Computed values

PET-MAD-S 1.6 (machine-learned potential) predicts that ordered Hf₀.₅Zr₀.₅N in P4/mmm (+0.8% biaxial strain parallel to (001)) has a wavenumber of the lowest-lying optical phonon at the Brillouin zone centre (negative if imaginary) of 146.2 cm⁻¹.

MACE-MPA-0 (machine-learned potential) gives Fe₂CoPt₃Ni₂ in Pmm2 a wavenumber of the lowest-lying optical phonon at the Brillouin zone centre (negative if imaginary) of 89.13 cm⁻¹.

MACE-MPA-0 (machine-learned potential) predicts that ordered Cd₀.₅Zn₀.₅S₀.₇₅Se₀.₂₅ in P3m1 has a wavenumber of the lowest-lying optical phonon at the Brillouin zone centre (negative if imaginary) of 18.40 cm⁻¹.

r²SCAN gives WMo₂ in P-3m1 (+1.2% biaxial strain parallel to (0001)) a wavenumber of the lowest-lying optical phonon at the Brillouin zone centre (negative if imaginary) of 174.6 cm⁻¹.

SevenNet-l3i5 (machine-learned potential) gives BaSi (barium monosilicide) in Cmcm (at a pressure of 1.5 GPa) a wavenumber of the lowest-lying optical phonon at the Brillouin zone centre (negative if imaginary) of 62.25 cm⁻¹.

SevenNet-l3i5 (machine-learned potential) gives Ca2TiRuO6 in I4/m a wavenumber of the lowest-lying optical phonon at the Brillouin zone centre (negative if imaginary) of -117.7 cm⁻¹.

PBE predicts that NaCl-type scandium bismuthide (ε_[111] = +1%, uniaxial) has a wavenumber of the lowest-lying optical phonon at the Brillouin zone centre (negative if imaginary) of 178.3 cm⁻¹.

MACE-MPA-0 (machine-learned potential) predicts that Ge3Si5C4 in Pm (remark: doubtful: it relaxed to a cell whose proportions differ from the given one's by over 8%) has a wavenumber of the lowest-lying optical phonon at the Brillouin zone centre (negative if imaginary) of 80.23 cm⁻¹.

PET-OMat-S (machine-learned potential) predicts that Co₃PdSi₈ in Pmmm has a wavenumber of the lowest-lying optical phonon at the Brillouin zone centre (negative if imaginary) of 94.86 cm⁻¹.

PBEsol gives Al₃PAsSb in Imm2 a wavenumber of the lowest-lying optical phonon at the Brillouin zone centre (negative if imaginary) of 68.60 cm⁻¹.

SevenNet-l3i5 (machine-learned potential) predicts that NiAg in R-3m has a wavenumber of the lowest-lying optical phonon at the Brillouin zone centre (negative if imaginary) of 101.0 cm⁻¹.

PET-OMat-S (machine-learned potential) predicts that WSi₂ (tungsten disilicide) in P4/mmm has a wavenumber of the lowest-lying optical phonon at the Brillouin zone centre (negative if imaginary) of 200.0 cm⁻¹.